First-principles data

1. monoclinic ordered Sc₀.₆In₀.₄N(100) surface [#12], 18.4-Å-thick slab: DFT (PBE) work function φ 5.03 eV
2. monoclinic MgGeO₃(001) surface [#12], 18.7-Å-thick slab: DFT-LDA CBM depth below vacuum 4.20 eV
3. Sn3Ge6Se4S2Te3 [Cm]: DFT (PBE) ΔH_mix relative to SnGe₂Se₂Te (P3m1) and SnGe₂S₂Te (P3m1) 0.430 meV atom⁻¹
4. monoclinic ordered Sn₀.₂₅Si₀.₂₅Ge₀.₅ [#6], neutral germanium vacancy (V_Ge) (site 1 of 6), relative to the pure elements, supercell of 24 atoms: DFT (PBE) E_form 1.14 eV